DFT results

crystal; space group; system; functional; theoretical minimum direct band gap [eV]
Sn3Se2S4; No. 2; -; DFT-LDA; 0.967
W2SSe3; No. 11; two-dimensional (2D) nanosheet, 1 layer; HSE06@PBE; 2.186
Zn2STe (11-20); No. 160; 6.2 Å film; HSE06@PBE; 2.718
zinc-blende SiGe (110); -; 7.9 Å film, hydrogen-capped; HSE06 hybrid DFT; 1.984